DFT results

At the r²SCAN on r²SCAN+rVV10 geometries level, a surface Si atom (bonded to 4 Si, and to Ti of the adsorbate; 1.6 Å below the adsorbate-free surface's top heavy atom) beside reacted TiI4 (split into I3Ti (on Si) and I (on Si)) on unpassivated silicon (100) in the p(2×2) tilted-dimer structure (coverage 0.85 per nm²) (remark: other products may be lower) shows a Bader charge of Si (ground state) of -0.17 e and a Bader charge of Si (with the core hole, counting its charge) of -1.48 e.
At the r²SCAN on r²SCAN+rVV10 geometries level, a surface Si atom (bonded to 4 O; 1.1 Å below the surface's top heavy atom; one of 8 alike) of dried amorphous SiO2, with strained, exposed Si and 1.4 free OH per nm² (remark: one small patch, and a learned potential made the glass; the surface is metastable, as it has a lower form) shows a Bader charge of Si (ground state) of 3.21 e, a Bader charge of Si (with the core hole, counting its charge) of 3.41 e and a range of the initial-state Si 2p3/2 shifts over the like atoms (highest less lowest) of 0.98 eV.
According to r²SCAN on r²SCAN+rVV10 geometries, a surface Si atom (bonded to 4 N; 3.6 Å below the adsorbate-free surface's top heavy atom) beside intact adsorbed Sn(NMe2)4 on amorphous Si3N4 bearing 4.3 NH2 groups and 4.3 NH groups per square nanometer (coverage 0.86 per nm²) (remark: one small patch, and a learned potential made the glass; the surface is metastable, as it has a lower form; partly dissociated, with a bond stretched by over 18%; a bond of the surface opens) has a Bader charge of Si (ground state) of 3.06 e and a Bader charge of Si (with the core hole, counting its charge) of 2.98 e.